formula	space group	case	method	electron affinity [eV]
CuSiF6·4H2O	P21/c	(010) surface, ending in H over H and O, from the bulk band edges	HSE06	2.85
CuAs2	P21/c	(100)-oriented surface, top layer Cu, then As, from the bulk band edges	r²SCAN	3.70
ScF3	Pm-3m	(110) surface, ending in half a plane of F over ScF, from the bulk band edges	HSE06	4.25
K3As	P63/mmc	(10-10)-oriented surface, top layer half a layer of K, then K2As, from the bulk band edges	r2SCAN+rVV10	1.68
In2GeS4	C2/m	(201)-oriented surface, top layer S, then S and In, from the bulk band edges	r²SCAN	4.47
Sn2GeF8	C2/m	(001)-oriented surface, top layer Sn, then F, from the bulk band edges	HSE06	2.12
Ba2In5P5	Pnma	(102)-oriented surface, top layer 2 In, then 2 P, from the bulk band edges	r2SCAN+rVV10	2.99
AgCd2InSe4	I-42m	(110)-oriented surface, top layer AgInSe2, then Cd2Se2, from the bulk band edges	r2SCAN+rVV10	5.07